Simulation summary

At the r²SCAN level, the Vac_V^0 defect in VNbO5 [P4/nmm, #129] shows a M_tot(with vacancy) − M_tot(pristine) of 1 μ_B.
At the r²SCAN+rVV10 level, a (22-1)-oriented surface of CdHg2Te3 [Cc, #9] shows a surface energy σ of 0.34 J m⁻².
At the r²SCAN level, PtCoNp [Imma, #74] shows a magnetic moment of 0.97 μB/atom.
According to r²SCAN, a (01-12)-oriented surface of ordered SrZr0.2Ti0.8O3 [R-3m, #166] (remark: may be polar) has a surface energy σ of 1.90 J m⁻².
At the r²SCAN level, CaLaAl [P63/mmc] shows a mean atomic volume of 30.2 Å³ per atom.
At the r²SCAN level, Mg as a dilute alloying solute in ordered Ta0.25Nb0.75C [Cmmm, #65] shows a solution energy of Mg relative to its pure element of 0.19 eV, an enthalpy of dissolution per Mg atom at saturation of 0.19 eV and a relaxation volume of the Mg solute of -0.2 Å³.
At the the study of a defect (r²SCAN, against HSE06's band edges) level, the Fe_i defect in tetragonal perovskite HfSrO3 shows a ΔHf of the defect at EF = E_VBM + Eg/2 in its most favorable growth limit of 3.26 eV and an energy to form the interstitial from its elemental reservoir at a mid-gap Fermi level of 3.26 eV.
At the r²SCAN level, CuSrSF [P4/nmm, #129] shows a K0 of 74 GPa.